formula, system, theory, remark, ΔBE(Zr 3d5/2) vs. the substrate peak [eV], initial-state contribution to the Zr 3d5/2 core-level shift relative to the substrate peak [eV], relaxation contribution to the Zr 3d5/2 chemical shift with respect to the substrate peak [eV]
"hydroxylated monoclinic ZrO2(-111), with 4.5 bridging OH per nm²", "surface Zr atom (bonded to 6 O, and to N of the adsorbate; 1.3 Å below the adsorbate-free surface's top heavy atom) beside the adsorbed product of the step O-H* + O-Zr(NMe2)3* → (O)2Zr(NMe2)2* + HNMe2 (earlier: Zr(NMe2)4 binds at O-H and loses NMe2 as HNMe2), coverage 0.75 per nm²", r2SCAN ΔSCF on r2SCAN+rVV10 geometries, "its lab check passed, but had no case like this; the product may have lower forms; less sure for a transition metal in a compound", -0.12, -0.09, -0.03